DFT results

Formula & Space group & Functional & Remark & Lattice angle β of the conventional cell [deg] \\
\hline
monoclinic LuO₆ScY₂ & Cm, monoclinic & DFT-r2SCAN & doubtful: two programs disagree under PBEsol & 107.5 \\